| compound | symmetry | theory | volume [Å^3/atom] |
|---|---|---|---|
| VFeC | P4/nmm | DFT-r2SCAN | 10.2 |
| Mg4TiGe3O12 | P1 | DFT-HSE06 | 11.1 |